Calculated properties

Br$_{3}$F (Cmc2$_{1}$), under an applied pressure of 4 GPa by optPBE-vdW => volume 23.5 Å³ per atom
WNbSeTe$_{3}$ (P3m1), +0.75% shear deformation between [1$\bar{1}$00] and [11$\bar{2}$0] by DFT (LDA) => density of states within about 0.4 eV of the Fermi level 0.495 states/eV per atom
LuGa$_{2}$Al$_{4}$P$_{7}$ (Imm2) by MN15 => calculated smallest direct gap 3.311 eV
tristrontium tungstate (Fm$\bar{3}$m), under an applied pressure of 3 GPa by DFT-PBEsol => mean electron mass 0.74 electron masses
ordered Cd$_{0.6}$Hg$_{0.4}$S (Imm2) by hybrid DFT (HSE06) => volume 25.8 Å³ per atom
Zr$_{2}$TiPtSe$_{8}$ (P2/m), under an applied pressure of 4 GPa by r²SCAN+D3(BJ) => volume 21.6 Å³ per atom
NbV$_{2}$Ge$_{6}$ (C222), (010) biaxial strain, ε = -0.75% by DFT (r2SCAN) => longest distance from V to its first shell of neighbours 2.825 Å, strain normal to the (010) plane 0.360 %
WMn$_{4}$Al (F$\bar{4}$3m) by HSE03 (remark: doubtful) => bulk modulus 92 GPa
MgRh$_{2}$S$_{4}$ (Fd$\bar{3}$m) by evGW0@r²SCAN => calculated band gap 1.71 eV
KSbI$_{4}$ (C2/m), (100) biaxial strain, ε = -0.75% by evGW0@r²SCAN => calculated smallest direct gap 3.008 eV
CuRh2O4 (Fd-3m) by DFT-PBEsol => net moment 0.10 μB per atom
Cu$_{6}$SnO$_{8}$ (Fm$\bar{3}$m), under an applied pressure of 1.5 GPa by MACE-MPA-0 (machine-learned potential) => volume 13.2 Å³ per atom